amorphous In-Ga-Zn oxide (In:Ga:Zn = 3:2:1), In atom (bonded to 4 O at 2.04 to 2.13 Å), defect-free, quenched sample 5 by LAK on r²SCAN geometries (remark: such values missed their lab check, which had only other elements; a learned potential made the glass) => indium-115 quadrupolar coupling C_Q 259 MHz